Simulation summary

We ran r²SCAN+rVV10 with independent particles and HSE06's gap, where absorption reaches 1 per μm on Ge2O5Rb2 (space group R32) (gap: HSE06, wavelength: 589, thickness: 500) (remark: by direct transitions alone, 0.32 eV above the indirect gap) and found that its photon energy at α = 1 × 10⁴ cm⁻¹ is 5.28 eV.
We ran r²SCAN on the K-Au compound KAu5 (space group P6/mmm) and found that its current spin polarisation (positive for majority spin) is 0.0 %, its smallest principal value of the plasma frequency tensor is 4.98 eV, its maximum directional plasma frequency ω_p,max is 6.67 eV, its ρλ is 17.4 10⁻¹⁶ Ω m², its resistivity × electron MFP, best axis is 12.7 10⁻¹⁶ Ω m² and its ρλ along the worst axis is 21.5 10⁻¹⁶ Ω m².
When the titanium zinc oxide Ti3ZnO (space group Pm-3m) is calculated with r²SCAN, the cell volume per atom is 13.7 A^3/atom.
When LiCu3O2 (space group R-3m) (temperature: 300, bands: hse06, carriers: holes, doping: 19) is calculated with phonons at Γ and the response to a field (r²SCAN), the AMSET input static dielectric constant ε_0 is 14.6 and the effective polar optical phonon energy ħω_po is 30 meV.
When ReSeS (space group F-43m) is calculated with r²SCAN+rVV10, the density is 8.80 g/cm^3, the decomposition energy ΔE_d (compound minus competing phases) is -6 meV per atom and the atomization energy per atom is 5.17 eV/atom.
When barium hexafluorogermanate (space group R-3m) is calculated with r²SCAN+rVV10, the frequency of the lowest Γ-point optical mode is -49 cm-1 and the highest zone-centre vibrational frequency including the LO shift is 659 cm-1.
We ran HSE06 on BN2P (space group Pmn21) and found that its cell volume per atom is 9.1 A^3/atom.
We ran HSE06 on BaFMgP (space group P4/nmm) and found that its theoretical bandgap is 2.46 eV.
We ran HSE06 on BInN2 (space group R-3m) and found that its theoretical bandgap is 3.07 eV.
We ran GGA-PBEsol on CaH2LaSi2 (space group Amm2) and found that its intrinsic resistivity at 300 K is 34.0 μΩ-cm.
We ran r²SCAN+rVV10 on the zirconium tin fluoride ZrSnF6 (space group P2/c) and found that its net spin moment is 0.00 μ_B/atom.
We ran r²SCAN+rVV10 on Zr(SCN)2S (space group P-1) and found that its lowest optical phonon frequency is 42 cm-1, its highest zone-centre vibrational frequency including the LO shift is 2144 cm-1, its total bandwidth of hyperbolic dispersion is 433 cm-1 and its ω_min of the polar optical modes is 51 cm-1.